{"formula": "VTi3O8", "sg": "Immm, no. 71", "case": "+1% [010] uniaxial strain", "xc": "PBE", "volume [Å³ per atom]": 10.6}
{"formula": "TlCsIF2", "sg": "Imm2, no. 44", "xc": "PBEsol", "remark": "doubtful: it includes the strain energy of another functional's geometry", "energy of formation [eV per atom]": -1.78}
{"formula": "TiNbS4", "sg": "P-3m1, no. 164", "case": "using the NbSnS4 cell parameters", "xc": "LDA", "density of states within about 0.2 eV of the Fermi level [states/eV per atom]": 0.471}
{"formula": "wurtzite aluminium antimonide", "xc": "HSE06@PBE", "calculated smallest direct gap [eV]": 1.498, "experimental value": "AlSb (F-43m): smallest direct gap = 2.22 eV (300 K, optical)"}
{"formula": "Rb4GaVF12", "sg": "P-3m1", "case": "-3% uniaxial strain along [0001]", "xc": "PBEsol", "remark": "doubtful", "mean electronic relative permittivity": 2.336}
{"formula": "Cu3Ir", "sg": "Cmmm, no. 65", "case": "at p = 8 GPa", "xc": "PET-MAD-S 1.6 (machine-learned potential)", "volume [Å³ per atom]": 12.1}
{"formula": "NiTiSi2", "sg": "Pmn21, no. 31", "xc": "PBE", "energy of formation [eV per atom]": -0.55}
{"formula": "ordered ZnS0.5Te0.5", "sg": "R3m, no. 160", "case": "+1.6% biaxial strain in (0001), no Poisson relaxation", "xc": "Stillinger-Weber (force field)", "remark": "without LO-TO splitting", "top optical phonon [cm⁻¹]": 403}
{"formula": "Al4Cu3", "sg": "C2/m, no. 12", "case": "using the Ni3Al4 cell parameters", "xc": "r2SCAN", "calculated band gap [eV]": 0.00}
{"formula": "VW4Si10", "sg": "I4/mmm", "case": "at 6 GPa", "xc": "PBE", "volume [Å³ per atom]": 13.1}
{"formula": "PtNa2O2", "sg": "Immm, no. 71", "case": "+2.4% biaxial strain in (001), no Poisson relaxation", "xc": "TPSS", "mean electron mass [electron masses]": 0.92}
{"formula": "Pb2ZrTiO6 (lead zirconate titanate 50/50)", "sg": "I4mm, no. 107", "xc": "PBE", "lattice constant a [Å]": 5.701, "density [g/cm³]": 7.663, "mean distance to the nearest neighbour [Å]": 2.053}